Calculated properties

compound & symmetry & method & unit-cell edge length a [angstrom] & c-axis length [angstrom] & calculated density [g/cm^3] & mean nearest-neighbour distance [angstrom] \\
\hline
CuGeOS & No. 129 & r²SCAN+rVV10 & 3.415 & 12.13 & 4.323 & 2.183 \\
Ti$_2$Se & No. 194 & r2SCAN & 3.284 & 11.27 & 5.513 & 2.592 \\